Simulation summary

When ordered Zr₀.₅Ti₀.₅Pd (space group P4/mmm) (-1.5% (001) biaxial strain) is calculated with DFT-LDA, the density of states within about 0.2 eV of the Fermi level is 0.979 states/eV per atom and the mean Fermi velocity is 3.556 10⁵ m/s.
We ran PET-OMat-S (machine-learned potential) on La1 Ni1 Sb1 (space group P6₃/mmc) (+3.6% (10-10) biaxial strain) and found that its energy relative to the unstrained cell is 18.79 meV/atom and its mean in-plane stress, positive in tension is 3.287 GPa.